DFT results

hydroxyl-covered monoclinic HfO2(-111) with OH densities of 2.3 nm⁻² (terminal) and 2.3 nm⁻² (bridging), Hf atom (in C4H13HfN2O; bonded to O and 2 N, and to 2 O of the surface) of the adsorbed product of the step O-Hf(NMe2)3* + H2O → O-Hf(NMe2)2(OH)* + HNMe2 (earlier: Hf(NMe2)4 binds at O-H and loses NMe2 as HNMe2), θ = 0.76 nm⁻² / HSE06 ΔSCF on r2SCAN+rVV10 geometries (remark: its lab check passed, but had no case like this; its calibration, in a metal, may not carry over; the product may have lower forms; less sure for a transition metal in a compound) / Hf 4f7/2 core ionization energy (relative to the vacuum level of the surface with no adsorbate, calibrated using one experimental peak): 20.92 eV